We ran HSE06@PBE on a two-dimensional structure of orpiment (As2S3) (2 monolayers) and found that its calculated band-gap energy is 2.96 eV. When bulk As2S3 (orpiment, P21/c) is measured, the band gap is 2.6 eV (approximate).